Computed values

With r2SCAN+rVV10, we obtain for the reaction Hf* + 4 F* + 2 Al(CH3)3(g) → Hf vacancy + HfF2(CH3)2(g) + 2 AlF(CH3)2(g) at a top Hf atom (originally bonded to 5 F and 1 O) on amorphous HfO2 surface with an F coverage of 6.7 nm⁻² (1.19 nm² cell) (remark: this method missed its lab check on which materials etch; one patch of a glass that a learned potential made; the surface is metastable, as it has a lower form) a ΔE_overall per atom removed of 4.68 eV. Calculations on a Si atom (in SiH3; bonded to 3 H, and to 2 Zr of the surface) of reacted Si2H6 (split into SiH3 (on O) and SiH3 (on Zr)) on bare (-111) surface of monoclinic ZrO2 (coverage 0.75 per nm²) with HSE06 ΔSCF on r2SCAN+rVV10 geometries (remark: not checked against measurements; other products may be lower) yield a Si 2p3/2 core-level shift with respect to Si bound to 3 H and another Si in gaseous Si2H6 of -2.32 eV. Calculations on gaseous Al(vinyl)⁺ (doublet, cation of: vinylaluminium) with ωB97X-D3(BJ) yield an Al Hirshfeld charge of 0.87 e, a Hirshfeld partial charge on the CH=CH2 group of 0.13 e, an Al Hirshfeld spin population of 0.70 and a net spin population on the vinyl moiety from Hirshfeld partitioning of 0.30. With RPBE//rev-vdW-DF2, we obtain for c-[CCCH2CHCCCHCH2]* → CCHCH2CCCH2CHC* on Rh(211) an Ea from the adsorbed reactant of 0.92 eV. With r2SCAN on r2SCAN+rVV10 geometries, we obtain for the adsorbed product of the step Hf(NMe2)4 → Hf(NMe2)3* + NMe2* on adsorbate-free W(110) (coverage 0.88 per nm²) (remark: the product may have lower forms) a work function with the adsorbate present of 3.10 eV. With LAK on r2SCAN geometries, we obtain for an In atom (neighbours O at 2.06, 2.10, 2.12, 2.21 and 2.27 Å; nearest metal Zn at 3.09 Å; 4.78 Å from the defect) at an O vacancy (charge +1; the missing O was bonded to 1 In and 3 Zn; nearest metals In at 1.9 Å, Zn at 2.2 Å, Zn at 2.5 Å, Zn at 2.5 Å and In at 3.3 Å) in amorphous ternary oxide containing indium and zinc in a mole ratio of 1 to 3 (remark: a learned potential made the glass; it may ionize in a larger cell; this form is never the stable one in HSE06) a site-projected s spin magnetisation (PAW sphere) of 0.006 electrons, a p-projected spin density integrated over the atomic PAW sphere of 0.001 electrons and a d contribution to the atomic spin moment inside the PAW sphere of 0.000 electrons. Calculations on the etch step (*O)3SiF + HF(g) → (*O)2SiF2 + *OH (HF breaking the Si-O back bond, with a neighbouring group of the surface as the proton's relay) on OH-terminated a-SiO2, 4.1 OH/nm² (at a site where one Si atom starts bonded to F at 1.58, O at 1.60, O at 1.61, O at 1.63 Å, 1.45 nm² cell) with transition-state theory on RPBE//r2SCAN+rVV10 (remark: r2SCAN+rVV10 missed its lab check on barriers; one patch of a glass that a learned potential made; one site of one small amorphous model; the reference surface relaxed to a lower form; the surface is metastable, as it has a lower form) yield a log10 of the rate per vacant site in s⁻¹ for barrier crossing from the gas phase, 1 Torr and 25 °C of -11.0, a log10 of the rate per vacant site in s⁻¹ for barrier crossing from the gas phase, 1 Torr and 250 °C of -5.5, a log10 of the rate per vacant site in s⁻¹ for barrier crossing from the gas phase, 1 Torr and 600 °C of -2.5 and a common logarithm of the elementary-step rate constant in s⁻¹ at 25 °C, referenced to the adsorbed state of -2.9. With TASK on r2SCAN geometries, we obtain for heavily germanium-doped ZnO (P63mc, 2.78% of the zinc replaced, 1.2×10²¹ dopant atoms/cm³) (periodic array of neutral dopants, at the undoped r2SCAN lattice, no spin-orbit coupling) (remark: not checked against measurements) a M_rms·V_cell for dopant scattering of electrons (q = 0.60 Å⁻¹, states 1.05 eV from Ec) of 130 eV Å³. With GGA-PBEsol, we obtain for hydrogen interstitial solute in the (101)[010] symmetric tilt grain boundary of the θ-CuAl2 phase (one solute atom per 0.92 nm²) (remark: not checked against measurements; a lower structure of the clean boundary exists) a most negative segregation energy from an interstitial site in bulk CuAl2 (negative if segregation is favoured) of -0.09 eV. With PBEsol + a Boltzmann size-effect model, we obtain for LuCd2 [P6/mmm, hexagonal] (averaged over orientations, single crystal with fully diffuse surfaces) (remark: not checked against measurements; its bulk resistivity comes from a calculation that missed its lab check; the phonons aren't converged; the lattice has imaginary phonons at 295 K in one or more functionals) a resistivity at 295 K for a film thickness of 5 nm of 27.6 μΩ cm, a resistivity at 295 K for a film thickness of 10 nm of 21.8 μΩ cm, a resistivity at 295 K for a film thickness of 20 nm of 18.9 μΩ cm and a resistivity at 295 K for a film thickness of 50 nm of 17.2 μΩ cm. With r²SCAN, we obtain for Pca2₁ Hf0.5Zr0.5O2 with 12.5% Ga on cation sites, compensated by vacancies on 3.12% of O sites (stress-free, one quasi-random Hf14Zr14Ga4O62 cell) (remark: the polar phase is strongly distorted) a tr(ε^S)/3 (static, relative) of 24.6, a static dielectric tensor component ε11 at fixed strain, with 1 along the long axis a of 20.1, a low-frequency dielectric constant along [010], clamped cell of 25.4 and an ε33^S (static, polar axis c) of 28.3. Calculations on the etch step (*C)3SiF + HF(g) → (*C)2SiF2 + *CH (HF breaking the Si-C back bond) on F-terminated 4H-SiC(0001) (one F per surface Si atom) (0.98 nm² cell) with rev-vdW-DF2//r2SCAN+rVV10 (remark: r2SCAN+rVV10 missed its lab check on barriers; on the hexagonally stacked one of this polytype's two terraces) yield a ΔE‡ relative to the adsorbed reactants of 2.61 eV, a transition-state energy relative to the separated reactants of 2.53 eV and an Ea,rev of 1.23 eV. With DD-PBE0 on HSE06 geometries, we obtain for Ti on In's site next to interstitial O in bixbyite In2O3 [Ia-3] (charge 0, spin 1/2, on the In site with 6 O at a mean 2.19 Å, about C1 symmetry, nucleus: O with 1 Ti at 2.10 Å, 3 In at 2.12 to 2.23 Å and 1 O at 2.40 Å, 2.4 Å from the atom with the most spin) (remark: this charge is never the stable one; the sign means little, as η is near 1) an e²qQ/h for ¹⁷O of -1.04 MHz. Calculations on Al substituting for one Ru atom at a depth of 4.6 Å in Ru(10-10) with rev-vdW-DF2 (remark: this method missed its lab check on pure metals) yield a substitution energy of Al for Ru relative to bulk Al and bulk Ru of -0.59 eV. Calculations on the reaction MoF6* + Si* → MoF5* + SiF* on Si-terminated Mo3Si(110) with optB88-vdW//rev-vdW-DF2 (remark: this method puts whole depositions too far uphill) yield a ΔEr (each adsorbed species calculated separately) of -1.09 eV. With ωB97X-D3(BJ), we obtain for gaseous Nb(NtBu)Br (name: bromo(tert-butylimido)niobium) an internuclear separation R(Nb–N) of 1.730 Å, an internuclear separation R(Nb–Br) of 2.470 Å and a bond angle ∠(Br–Nb–N) of 117 deg. Calculations on an O atom (bonded to 2 In and 2 Ga; 3.15 Å from the defect) at interstitial H (charge +1; as a hydroxyl; nearest metals Ga at 2.4 Å, Ga at 2.5 Å, In at 2.6 Å, In at 2.9 Å and In at 3.1 Å) in amorphous ternary oxide containing indium and gallium in a mole ratio of 1 to 2 with HSE06 on r2SCAN geometries (remark: such values missed their lab check; a learned potential made the glass) yield a C_Q(¹⁷O) of -3.06 MHz. Calculations on a C atom (in C2H3O2; bonded to 2 O and C) of reacted acetic acid (split into C2H3O2 (on Zn) and H (on O)) on hydroxylated w-ZnO(0001) with a bridging OH coverage of 5.6 nm⁻² (coverage 0.92 per nm²) with r2SCAN+rVV10 (remark: the slab has an unscreened polarization field; other products may be lower) yield a minimum C–O bond length of 1.26 Å, a maximum C–O bond length of 1.27 Å, a d_C-C of 1.51 Å and a height above the topmost non-hydrogen atom of the adsorbate-free surface of 1.3 Å. With ωB97M-V//ωB97X-D3(BJ), we obtain for the electron-induced heterolytic cleavage (CH2SiH3)2 → SiH3CH2CH2SiH2⁺ + H⁻ in the gas phase (parent molecule: 1,4-disilabutane) (remark: not checked against measurements) a thermodynamic energy threshold E_thr at 0 K of 9.32 eV. Calculations on ordered Mg0.75Hg0.25 [R32, rhombohedral] (r2SCAN structure) with r2SCAN + Boltzmann transport with a constant relaxation time (remark: this method missed its lab check on Hall coefficients for a constant mean free path; the mean Hall coefficient's sign depends on the scattering that is assumed) yield an ordinary Hall coefficient R0 at 295 K in a weak field parallel to a (negative for electron-like carriers) of -0.255 ×10⁻¹⁰ m³/C, an initial slope dρ_H/dB of the ordinary Hall resistivity at 295 K for B ∥ c (negative if electron-like) of 2.08 ×10⁻¹⁰ m³/C and an orientationally averaged weak-field ordinary Hall coefficient at 295 K of 0.525 ×10⁻¹⁰ m³/C. With rev-vdW-DF2 on r2SCAN+rVV10 geometries, we obtain for one N2 molecule in organosilicate glass (SiCOH) with CH2 as a quarter of its bridges (modelled as Si32C16O48H32) (at one cell's bottleneck, in a ring of 7 Si and 7 O atoms, centred 2.47 Å from the nearest atom of the undisturbed glass, closest contact N to O 2.69 Å) (remark: not checked against measurements; the glass is a bond-switching model) a permeation activation energy EP (maximum along the most favorable pathway through the glass, measured from the free gas) of 0.58 eV and an overall diffusion barrier along the optimal minimum-energy path (MEP) through the glass, referenced to the lowest-energy site of 0.82 eV. Calculations on the joint attack of HF and H3O⁺ in water that cleaves the Ge–O bond of Ge(OH)3-OSiH3 (a molecular model of SiGe oxide) (3 further explicit waters, etchant at 1 mol/L, its parts already together, associative path) with ωB97M-V/SMD//B3LYP-D4 (remark: this method missed its lab check) yield a ΔGRC relative to isolated reactants (T = 25 °C) of 28.5 kJ/mol, a G_rel of the Ge–F bond-forming, H-transfer transition state TS1 (25 °C, zero at separated reactants) of 38.5 kJ/mol, a G(first intermediate, adduct) − G(separated reactants) at 25 °C of 29.4 kJ/mol, a ΔG of the second intermediate vs. separated reactants (adduct, 25 °C) of 18.9 kJ/mol, a Gibbs free energy of TS3 (Ge-O bond cleavage) relative to the separated reactants at 25 °C of 24.9 kJ/mol and a G_rel of the product complex (25 °C, reference: infinitely separated reactants) of 23.9 kJ/mol. Calculations on Si–Ge bond cleavage in SiH(GeH3)F-GeH3 (a cluster model of SiGe) by OH⁻ in aqueous solution (3 further explicit waters, etchant at 1 mol/L, associative path) with LC-ωPBE-D3(BJ)/SMD//B3LYP-D4 (remark: this method missed its lab check; rough, as its top isn't a saddle; ωB97M-V's barriers for Ge and SiGe are far above those from measured etch rates) yield an overall free-energy barrier ΔG‡ (25 °C, largest climb from the reactants or any earlier minimum) of 41.1 kJ/mol and a base-10 logarithm of the per-bond Eyring rate in s⁻¹ at 25 °C and an etchant concentration of 1 mol L⁻¹ of 5.6. Calculations on an O atom (bonded to 2 Ga and 1 Zn; 3.05 Å from the defect) at interstitial H (charge -1; as a hydroxyl; nearest metals Zn at 2.5 Å, Zn at 2.5 Å, In at 2.6 Å, Ga at 2.7 Å and Ga at 2.9 Å) in reduced-density amorphous InGaZnO4 (ρ = 5.53 g cm⁻³) with r²SCAN (remark: such values missed their lab check; a learned potential made the glass; metals trap two of the electrons, and in HSE06 such forms are almost never as stable as charge +1) yield a C_Q(¹⁷O) of 5.86 MHz and a ηQ of 0.68. Calculations on a free pair of neutral palladium and hafnium atoms (lowest electronic state found, head-on collision, by centre-of-mass energy) with scalar-relativistic PBE0 (remark: not checked against measurements; lacks spin-orbit coupling, which matters here) yield a closest-approach distance at 1 eV of 1.804 Å, a closest-approach distance at 3 eV of 1.732 Å, a closest-approach distance at 10 eV of 1.589 Å, a closest-approach distance at 30 eV of 1.403 Å and a closest-approach distance at 100 eV of 1.164 Å. Calculations on a rutile TiO2 supercell (8 formula units) containing 1 interstitial H plus 1 Lu substituting for Ti (lowest arrangement found, stress-free, space group P1, the ideal rutile cell's axes a ≤ b, single domain at 0 K and fixed strain) with DFT-LDA (remark: the same calculation in r2SCAN+rVV10 missed its lab check; undoped rutile TiO2 comes out much too soft) yield a lowest principal static dielectric constant of 39.5, an intermediate principal static dielectric constant of 79.9 and a static dielectric constant κ along the highest-permittivity principal axis of 101. With HISS, we obtain for F on O's site in amorphous Ga-Zn oxide (Ga:Zn = 1:5) (remark: a learned potential made the glass; not checked against measurements; some of its traps are shallow in r2SCAN, and may ionise in a larger cell) a std. dev. of the charge-state transition level ε(+1/-1) over sites of 0.28 eV. With HSE, we obtain for V_O in a Ti3AlC(001)/a-HfO2/Ti3AlC(001) stack (9.2 Å from the electrode's outer plane at interface 1, in the amorphous HfO2, at a site bonded to 4 Hf, 7.2×10¹³ per cm²) (remark: one site in one model; includes a false magnetism of the electrode) a charge state of the defect when the electrode sets the Fermi level of 0.00 e, a ΔN_Bader of the electrode due to the defect (positive for electrons gained) of 0.04 and a minimum Hf–Hf separation across the vacancy of 3.25 Å. Calculations on an interstitial N solute at the [1-10] Σ9 (221) symmetric tilt grain boundary in CsCl-type NiAl (one solute atom per 0.74 nm²) with RPBE (remark: not checked against measurements; the cut leaves faces that lie above the crystal's plain ones) yield a change in Griffith work of interfacial separation per solute atom (Rice-Wang, negative if embrittling), solute at the energetically preferred site on either fracture surface of -0.67 eV. Calculations on V_N defect in the interface region of Si2N2O on Si(001) (0.4 Å into the Si from interface 2, at a site bonded to 3 Si) with HSE (remark: one site in one model; one charge is only metastable; this method missed its lab check) yield a (+1/-1) charge transition level above the a-Si2N2O VBM of 3.02 eV and a trap depth below the conduction band of amorphous Si2N2O, +1/-1 transition of 1.99 eV. With ωB97X-D3(BJ), we obtain for gaseous ZnCp2 (name: bis(cyclopentadienyl)zinc) a Zn Hirshfeld charge of 0.49 e, a least positive Hirshfeld charge on one cyclopentadienyl ligand of -0.29 e and a most positive Hirshfeld charge on one cyclopentadienyl ligand of -0.20 e. Calculations on the reaction Mo(N(CH3)2)2* + H* → Mo(N(CH3)2)* + HN(CH3)2* on Si-terminated Mo5Si3(110) with r2SCAN+rVV10//rev-vdW-DF2 (remark: this method puts whole depositions too far uphill) yield a ΔEr (each adsorbed species calculated separately) of 0.32 eV.